First-principles data

We ran LDA on monoclinic Cl4MgZn (C2/m) (under biaxial strain of +2.4% in the (100) plane) (remark: doubtful) and found that its hole eff. mass (directional harmonic avg.) is 1.127 mₑ. We ran TPSS on cubic CaO6SrTiZr (F-43m) (remark: doubtful) and found that its hole eff. mass (directional harmonic avg.) is 1.225 mₑ. We ran PBE on rhombohedral Mg6S7Zn (R-3m) (under biaxial strain of -0.75% in the (0001) plane) (remark: doubtful) and found that its hole eff. mass (directional harmonic avg.) is 1.026 mₑ. When La5AlO9 (P3m1) is calculated with PBE (remark: doubtful), the hole eff. mass (directional harmonic avg.) is 8.179 mₑ. When trigonal LaO3Y (P-3m1) is calculated with rVV10, the hole eff. mass (directional harmonic avg.) is 8.568 mₑ. When tetragonal AlB3N4 (P-4m2) is calculated with PBE (remark: doubtful), the hole eff. mass (directional harmonic avg.) is 0.863 mₑ. We ran mBJ on cubic F6KRb2Sc (remark: doubtful) and found that its hole eff. mass (directional harmonic avg.) is 9.181 mₑ. When monoclinic IO4PY4 (C2/m) is calculated with PBEsol (remark: doubtful: the gap is so narrow that the bands may be inverted), the hole eff. mass (directional harmonic avg.) is 0.430 mₑ. We ran LDA on monoclinic NbO4Y (P2/c) and found that its hole eff. mass (directional harmonic avg.) is 1.712 mₑ. We ran PBEsol on 10H-SZn ((0001) biaxial strain, ε_∥ = +1.5%, ε_⊥ = 0) and found that its hole eff. mass (directional harmonic avg.) is 0.359 mₑ. In the lab, unstrained SZn (phase not stated) shows a hole mass of 0.57 m_e (average weighted mass). We ran PBEsol+D3 on CdZn2Te3 (P3m1) and found that its hole eff. mass (directional harmonic avg.) is 0.157 mₑ. When cubic CdGa4MgO8 (F-43m) is calculated with PBE+D3 (remark: doubtful), the hole eff. mass (directional harmonic avg.) is 3.422 mₑ. We ran PBE+rVV10L on 4H-CSi (under biaxial strain of -0.8% in the (11-20) plane) and found that its hole eff. mass (directional harmonic avg.) is 0.634 mₑ. In experiments on unstrained CSi (4H, P63mc), the hole mass is 1 m_e (300 K). We ran LDA on a 2D sheet of CaCl2 and found that its hole eff. mass (directional harmonic avg.) is 2.989 mₑ. We ran PBE on tetragonal BaHf2O6Pb (P4/mmm) (remark: doubtful) and found that its hole eff. mass (directional harmonic avg.) is 1.403 mₑ. We ran PBE+D3(BJ) on rhombohedral AsSbSeTe2 (R3m) (remark: doubtful: the gap is so narrow that the bands may be inverted) and found that its hole eff. mass (directional harmonic avg.) is 0.110 mₑ.